First-principles data

According to r2SCAN+rVV10, La-substituted polar orthorhombic ZrO2 with La on 6.25% of cation sites and 1.56% of the O sites vacant to compensate it ((111) epitaxial film, +1% biaxial strain, alloy modeled by one Zr30La2O63 SQS, polarization reversal of 32 formula units along the lowest path found without constraints) has a volume per cation at the transition state of 34.93 Å³ and a theoretical electronic band gap (at the transition state) of 3.9 eV.
According to r2SCAN+rVV10, Er-substituted polar orthorhombic ZrO2 with Er on 6.25% of cation sites and 1.56% of the O sites vacant to compensate it ((111) epitaxial film, biaxial strain of +2%, alloy modelled by one Zr30Er2O63 SQS, spatially uniform switching where the spacer layers turn polar and the polar layers turn into spacers) (remark: 4f levels left out) has a volume per cation at the transition state of 34.77 Å³ and a theoretical electronic band gap (at the transition state) of 4.0 eV.
According to r2SCAN+rVV10, Be-Zr co-doped h-BN-like GaN (4.17% Be, 4.17% Zr of cation sites), constrained to be planar (stress-free, Ga44Be2Zr2N48 SQS supercell, one configuration) has a cell volume per cation of 22.30 Å³ and a lattice constant ratio (c/a) of 1.435.
At the r2SCAN+rVV10 level, GaN in the zinc blende structure with P on 2.08% of anion sites (Ga48PN47 supercell, zero stress) shows a cell volume per cation of 22.92 Å³.
According to r2SCAN+rVV10, Er-substituted polar orthorhombic HfO2 with Er on 6.25% of cation sites and 1.56% of the O sites vacant to compensate it ((001) epitaxial film, +2% biaxial strain, alloy modeled by one Hf30Er2O63 SQS, polarization reversal of 32 formula units along the lowest path found without constraints) (remark: the saddle is unconfirmed; 4f levels left out) has a volume per cation at the transition state of 34.73 Å³ and a theoretical electronic band gap (at the transition state) of 4.0 eV.
According to r2SCAN+rVV10, Sc-substituted polar orthorhombic Hf0.75Zr0.25O2 with Sc on 12.5% of cation sites and 3.12% of the O sites vacant to compensate it (zero stress, single Hf21Zr7Sc4O62 SQS cell, homogeneous polarization switching with polar and spacer layers interchanged) has a volume per cation at the transition state of 33.30 Å³ and a theoretical electronic band gap (at the transition state) of 4.4 eV.
According to r2SCAN+rVV10, rs-Al0.67Sc0.33N with 4.17 cation% Zn and 4.17 cation% Hf (stress-free, Al28Sc16Hf2Zn2N48 SQS supercell, one configuration) has a cell volume per cation of 19.18 Å³.
According to r2SCAN+rVV10, Gd-substituted polar orthorhombic HfO2 with Gd on 6.25% of cation sites and 1.56% of the O sites vacant to compensate it ((001) thin film, in-plane biaxial strain +3%, one Hf30Gd2O63 quasirandom supercell, homogeneous ferroelectric switching along the Pbcm path in which O²⁻ penetrates the cation planes) (remark: 4f levels left out) has a volume per cation at the transition state of 33.78 Å³ and a theoretical electronic band gap (at the transition state) of 3.4 eV.
According to r2SCAN+rVV10, polar orthorhombic (Pca21) Hf0.75Zr0.25O2 with Gd on 6.25% of the cation sites and compensating vacancies on 1.56% of the O sites (stress-free, one quasi-random Hf23Zr7Gd2O63 cell, lowest unconstrained path found for polarization reversal in 32 formula units) (remark: 4f levels left out) has a volume per cation at the transition state of 33.41 Å³ and a theoretical electronic band gap (at the transition state) of 4.0 eV.
At the r2SCAN+rVV10 level, Y-substituted polar orthorhombic HfO2 with Y on 12.5% of cation sites and 3.12% of the O sites vacant to compensate it ((111) epitaxial film, biaxial strain of 0%, alloy modelled by one Hf28Y4O62 SQS, spatially uniform switching where the spacer layers turn polar and the polar layers turn into spacers) shows a volume per cation at the transition state of 33.77 Å³ and a theoretical electronic band gap (at the transition state) of 4.4 eV.
According to r2SCAN+rVV10, antipolar o-Hf0.5Zr0.5O2 (Pbca) with 12.5% Ga cation substitution compensated by 3.12% vacancies on the O sublattice (epitaxial constraint: polar phase (001), biaxial strain 0%, orientation of lowest energy for this phase, 1 SQS, Hf14Zr14Ga4O62) has a cell volume per cation of 33.07 Å³ and a σin-plane, mean (+ tensile, − compressive) of 3.1 GPa.
According to r2SCAN+rVV10, (Sr, Ta):HfO2, antipolar orthorhombic Pbca, Sr/(all cations) = 6.25%, Ta/(all cations) = 12.5% (stress-free, Hf26Ta4Sr2O64 SQS supercell, one configuration) has a cell volume per cation of 33.22 Å³.